DFT results

When Ba₂F₁₀Zn₃ in No. 12 is calculated with r2SCAN+SOC, the spin-splitting energy ΔE (VB) is 0.00 meV, the valence-band spin-splitting coefficient α is 0.00 eV Å, the conduction-band spin splitting is 0.00 meV and the k-linear conduction-band spin-splitting coefficient is 0.00 eV Å. We ran r2SCAN+SOC on C2H6O6S2Zn in Cc and found that its spin-splitting energy ΔE (VB) is 1 meV and its conduction-band spin splitting is 0.00 meV. We ran r2SCAN+SOC on C12H20OS4 in P-1 and found that its spin-splitting energy ΔE (VB) is 0.00 meV, its valence-band spin-splitting coefficient α is 0.00 eV Å, its conduction-band spin splitting is 0.00 meV and its k-linear conduction-band spin-splitting coefficient is 0.00 eV Å. When C₆H₆KNaO₇ in No. 2 is calculated with r2SCAN+SOC, the spin-splitting energy ΔE (VB) is 0.00 meV, the valence-band spin-splitting coefficient α is 0.00 eV Å, the conduction-band spin splitting is 0.00 meV and the k-linear conduction-band spin-splitting coefficient is 0.00 eV Å. We ran r2SCAN+SOC on La₂O₅Sn in No. 55 and found that its spin-splitting energy ΔE (VB) is 0.00 meV, its valence-band spin-splitting coefficient α is 0.00 eV Å, its conduction-band spin splitting is 0.00 meV and its k-linear conduction-band spin-splitting coefficient is 0.00 eV Å. When LiNbO₃ in No. 14 is calculated with r2SCAN+SOC, the spin-splitting energy ΔE (VB) is 0.00 meV, the valence-band spin-splitting coefficient α is 0.00 eV Å, the conduction-band spin splitting is 0.00 meV and the k-linear conduction-band spin-splitting coefficient is 0.00 eV Å. When FHfN in No. 166 is calculated with r2SCAN+SOC, the spin-splitting energy ΔE (VB) is 0.00 meV, the valence-band spin-splitting coefficient α is 0.00 eV Å, the conduction-band spin splitting is 0.00 meV and the k-linear conduction-band spin-splitting coefficient is 0.00 eV Å. We ran r2SCAN+SOC on K₃STaTe₃ in No. 160 and found that its spin-splitting energy ΔE (VB) is 0.00 meV and its conduction-band spin splitting is 0.00 meV.